- SrNi2B2 (Cmcm), (110) surface, ending in 2 B over SrNi2: r2SCAN half the trace of the surface stress tensor (tensile positive) 1.3 N/m
- indium vanadate-III, antisite vanadium on the In sublattice: r2SCAN with HSE06 band edges (2+/+) defect level above the top of the valence band 1.29 eV, (2+/+) defect level below the bottom of the conduction band 3.42 eV, (+/0) defect level above the top of the valence band 2.52 eV, (+/0) defect level below the bottom of the conduction band 2.19 eV, (0/−) defect level above the top of the valence band 3.79 eV, (0/−) defect level below the bottom of the conduction band 0.92 eV
- Ag₂BeSiS₄ (I4̄), (110) slab, terminated by a half layer of AgBe over S, from the bulk band edges: HSE06 EA 3.1 eV
- Mg(NO₃)₂·2H₂O (P2₁/c), (100) slab, terminated by O over H: r2SCAN+rVV10 E_cleav 30.8 meV/Å², half the trace of the surface stress tensor (tensile positive) -0.4 N/m